Simulation summary

| Crystal | Symmetry | Method | Result |
|---|---|---|---|
| chalcopyrite lithium selenoindate (211) surface | - | r2SCAN | surface energy 0.58 J m-2 |
| orthorhombic cesium platinum sulfide (Cs₂Pt₃S₄) | Fmmm | derived from r2SCAN and from the RPA on formation and cohesion (on r2SCAN's orbitals) | random-phase approximation energy of formation relative to the DFT value 0.075 eV/atom |